Calculated properties

NdAuIn3 (I4mm)
functional: r2SCAN
density of states within about 0.2 eV of the Fermi level: 0.749 states/eV per atom
spin polarisation near the Fermi level: 62.89 %
largest spin moment on one atom: 3.099 μB

Pb3SiC6 (R3m)
functional: BEEF-vdW
density of states within about 0.2 eV of the Fermi level: 0.290 states/eV per atom

Hf4TiTa (Amm2)
functional: r²SCAN+rVV10
density of states within about 0.2 eV of the Fermi level: 1.579 states/eV per atom

Cu3Mg (Pmmn)
functional: r2SCAN
density of states within about 0.2 eV of the Fermi level: 0.272 states/eV per atom